Calculated properties

r2SCAN predicts that CuTiO<sub>3</sub> (space group P2<sub>1</sub>/c, #14) has a shear modulus of 48 GPa and a modulus of elasticity in tension of 131 GPa.
r2SCAN+D4 gives SbTe<sub>2</sub>Se<sub>6</sub> (space group C2/m, #12) a shear modulus of 13 GPa and a modulus of elasticity in tension of 35 GPa.
r2SCAN+rVV10 gives KNa<sub>2</sub>GdI<sub>6</sub> (space group R3, #146) a shear modulus of 5 GPa and a modulus of elasticity in tension of 15 GPa.
r2SCAN+rVV10 predicts that Pb<sub>15</sub>OsTe<sub>24</sub> (space group P1, #1) has a shear modulus of 11 GPa and a modulus of elasticity in tension of 30 GPa.
r2SCAN+U gives Li16Mn7MoTe8O48 (space group R3) a shear modulus of 113 GPa and a modulus of elasticity in tension of 271 GPa.
PBEsol predicts that CaAcIn (space group P6<sub>3</sub>/mmc, #194) has a shear modulus of 21 GPa and a modulus of elasticity in tension of 54 GPa.
r2SCAN+U+rVV10 predicts that MnTi<sub>2</sub>O<sub>4</sub> (space group I4<sub>1</sub>/a, #88) has a shear modulus of 48 GPa and a modulus of elasticity in tension of 131 GPa.
r2SCAN predicts that KPrSiSe<sub>4</sub> (space group P2<sub>1</sub>, #4) has a shear modulus of 13 GPa and a modulus of elasticity in tension of 31 GPa.
r2SCAN+rVV10 gives ZrCuSiAs (space group P4/nmm, #129) a shear modulus of 85 GPa and a modulus of elasticity in tension of 212 GPa.
r2SCAN+rVV10 predicts that CdIn2SiAs4 (space group I-42m) has a shear modulus of 31 GPa and a modulus of elasticity in tension of 80 GPa.
r2SCAN predicts that HoZrN2 (space group R-3m) has a shear modulus of 162 GPa and a modulus of elasticity in tension of 391 GPa.
r2SCAN predicts that CaZn<sub>2</sub>N<sub>2</sub> (space group P-3m1, #164) has a shear modulus of 90 GPa and a modulus of elasticity in tension of 221 GPa.